With r2SCAN with spin–orbit coupling, we obtain for La2Mo2O9 [P1] a SOC-induced valence-band spin splitting of 7 meV and a conduction band spin-splitting energy of 8 meV.